First-principles data

compound	method	d_reactant(Ti-N), leaving ligand [Å]	sum of Wiberg-Mayer bond orders to the leaving ligand	inverse compliance constant of the breaking bond [N/m]	atoms-in-molecules (AIM) charge on the leaving ligand in the reactant [e]	electronic dissociation energy with fragments kept at their geometries in the reactant [kJ mol⁻¹]
gas-phase reaction TiI(NMe2)3 → TiI(NMe2)2 + NMe2	PBE0-D3(BJ)	1.868	1.08	339	-0.45	358